DFT results

Pna21 BiInO3(110) on Ima2 Sr2In2O5(100) by r²SCAN+rVV10 with HSE06 band edges -> conduction band offset of BiInO₃ with respect to Sr₂In₂O₅ 0.82 eV
film of SiGe(110) (F4̄3m) on AlP(110) (F4̄3m) by r²SCAN+rVV10 (remark: not checked against measurements) -> conduction band offset of SiGe with respect to AlP 0.26 eV
I222 Ag2BaSnS4(001) on Fm-3m PbSe(100) by r²SCAN+rVV10 with HSE06 band edges (remark: this method missed its lab check) -> conduction band offset of Ag₂BaSnS₄ with respect to PbSe 0.70 eV
film of Pb₂ZrTiO₆(100) (I4mm) [perovskite (110)] on Ge₃N₄(101̄0) (P31c) by r²SCAN+rVV10 with HSE06 band edges (remark: this method missed its lab check) -> conduction band offset of Pb₂ZrTiO₆ with respect to Ge₃N₄ -1.78 eV
F-43m InSb(100) on Pnma BiF3(010) by r²SCAN+rVV10 with HSE06 band edges (remark: this method missed its lab check) -> conduction band offset of InSb with respect to BiF₃ -0.89 eV
film of HfO₂(100) (P4₂/nmc) on Bi₂Se₃O₁₀(100) (C2/c) by r²SCAN+rVV10 with HSE06 band edges (remark: this method missed its lab check) -> conduction band offset of HfO₂ with respect to Bi₂Se₃O₁₀ 2.29 eV
P4/nmm PbBrF(001) on C2/m As2Te3(100) by r²SCAN+rVV10 with HSE06 band edges (remark: this method missed its lab check) -> conduction band offset of PbBrF with respect to As₂Te₃ -0.14 eV
film of PbSe(110) (Fm3̄m) on Te(101̄0) (P3₁21) by r²SCAN+rVV10 with HSE06 band edges (remark: this method missed its lab check) -> conduction band offset of PbSe with respect to Te 0.21 eV
I-42d AgAlS2(101) on I-42d ZnSiAs2(101) by r²SCAN+rVV10 (remark: this method missed its lab check) -> conduction band offset of AgAlS₂ with respect to ZnSiAs₂ 0.43 eV
film of InGaZnO₄(112̄0) (R3m) on PbS(111) (Fm3̄m) by r²SCAN+rVV10 with HSE06 band edges (remark: this method missed its lab check) -> conduction band offset of InGaZnO₄ with respect to PbS 0.27 eV
film of SnS(100) (Pnma) on MgB₇(001) (Imma) by r²SCAN+rVV10 with HSE06 band edges (remark: this method missed its lab check) -> conduction band offset of SnS with respect to MgB₇ -0.25 eV
film of Bi₂O₂Se(101) (I4/mmm) on CuScO₂(101̄0) (P6₃/mmc) by r²SCAN+rVV10 with HSE06 band edges -> conduction band offset of Bi₂O₂Se with respect to CuScO₂ -2.22 eV
film of PbTe(100) (Fm3̄m) on Ba₂PCl(101̄4) (R3̄m) by r²SCAN+rVV10 with HSE06 band edges (remark: this method missed its lab check) -> conduction band offset of PbTe with respect to Ba₂PCl -0.80 eV
film of B₄C(010) (Cm) on PbSe(100) (Fm3̄m) by r²SCAN+rVV10 with HSE06 band edges (remark: this method missed its lab check) -> conduction band offset of B₄C with respect to PbSe 2.27 eV
film of BiAlO₃(112̄0) (R3c) on CaF₂(110) (Fm3̄m) by r²SCAN+rVV10 with HSE06 band edges -> conduction band offset of BiAlO₃ with respect to CaF₂ -2.99 eV
Fm-3m PbTe(111) on P-3m1 Mg3Sb2(0001) by r²SCAN+rVV10 with HSE06 band edges (remark: this method missed its lab check) -> conduction band offset of PbTe with respect to Mg₃Sb₂ -0.11 eV